Within rev-vdW-DF2//r2SCAN+rVV10, the reaction [C2H5O]* + HfCp(NMe2)3 → NMe2* + [C2H5O]Hf(C5H5)(NMe2)2 (HfCp(NMe2)3 = (cyclopentadienyl)tris(dimethylamido)hafnium) at a full inhibitor layer of ethanol (bound by EtOH → C2H5O* + ½ H2; 5.7 per nm²) on bare Ru(0001) (1.57 nm² cell) (remark: not checked against measurements) is found to have a ΔE, separated reactants → adsorbed products of -0.07 eV and a reaction energy to the fully separated products, referenced to the separated reactants of 0.07 eV.
Within rev-vdW-DF2, SiH* → H* + Si* on O-precovered Mo(110) (10.7 O/nm²) (1.12 nm² cell) (remark: not checked against measurements; the layer rearranges into a lower form than its reference; the layer has a lower arrangement that the search missed) is found to have a ΔE$_{rxn}$ (species adsorbed separately) of 0.10 eV.
AlF_ads → Al_ads + F_ads on the (111) surface of iridium was studied in rev-vdW-DF2 (remark: this method puts whole depositions too far uphill), where its ΔE$_{rxn}$ (species adsorbed separately) equals 2.34 eV.
The reaction O-H* + SiMe3(NMe2) → O-SiMe3* + HNMe2 (first ligand exchange) on dried amorphous SiO2, with strained, exposed Si and 1.4 free OH per nm² (1.45 nm² cell) was studied in ωB97M-V//r2SCAN+rVV10 with a CCSD(T) cluster correction (remark: not checked against measurements; one patch of a glass that a learned potential made), where its reaction energy with both reactants and products at infinite separation equals -1.07 eV, its E$_{rxn}$ with the gaseous product still adsorbed, relative to the separated reactants equals -1.59 eV and its energy of desorption of the gaseous product equals 0.52 eV.